Calculated properties

SiOCH, modeled as methylated amorphous SiO2 with 2.8 Si-CH3 and 1.4 OH per nm², (tert-butyl)phosphine adsorbed, surface cell area 1.45 nm² | ωB97M-V//r2SCAN+rVV10 (remark: not checked against measurements; one patch of a glass that a learned potential made; the slab may have a lower form) | energy change on adsorption of the intact molecule (negative if bound): -0.68 eV
amorphous Al2O3 film surface with an areal OH density of 7.2/nm², MoO2Br2 adsorbed on a full inhibitor layer of acetic acid (bound by AcOH + OH* → C2H3O2* + H2O; 5.4 per nm²), surface cell area 1.11 nm² | ωB97M-V//r2SCAN+rVV10 (remark: not checked against measurements; one patch of a glass that a learned potential made; the reference layer relaxed to a lower form; the slab has a lower form) | energy change on adsorption of the intact molecule (negative if bound): -1.04 eV
clean W(110), WCl5 adsorbed on a full inhibitor layer of acetylacetone (enol) (bound by Hacac → C5H7O2* + ½ H2; 2.7 per nm²), surface cell area 1.48 nm² | rev-vdW-DF2//r2SCAN+rVV10 (remark: not checked against measurements; the adsorbed precursor is ionized, so this holds only at about one per cell) | energy change on adsorption of the intact molecule (negative if bound): -0.87 eV
amorphous Si3N4 with 4.3 NH2 and 4.3 NH per nm², dicarbonyl(cyclopentadienyl)(ethyl)ruthenium adsorbed on a full inhibitor layer of acetic acid (bound by AcOH + NH2* → C2H3O2* + NH3; 4.3 per nm²), 1.16 nm² cell | HSE06-D3(BJ)//r2SCAN+rVV10 (remark: not checked against measurements; one patch of a glass that a learned potential made; the slab has a lower form) | energy change on adsorption of the intact molecule (negative if bound): -0.83 eV
O-terminated TiN(111) with 1 ML O on the sites of the next N layer and H on 1/3 of the O atoms, (ethylcyclopentadienyl)(pyrrolyl)ruthenium adsorbed, surface cell area 0.93 nm² | RPBE//r2SCAN+rVV10 (remark: not checked against measurements) | energy change on adsorption of the intact molecule (negative if bound): -0.06 eV
clean Ru(0001), tricarbonyl(trimethylenemethane)ruthenium adsorbed on a full inhibitor layer of 1,2,4-triazole (bound by triazole → C2H3N3*; 3.8 per nm²), surface cell area 1.57 nm² | optB88-vdW//r2SCAN+rVV10 (remark: not checked against measurements; the adsorbed precursor has a lower state, perhaps behind a barrier) | energy change on adsorption of the intact molecule (negative if bound): -0.78 eV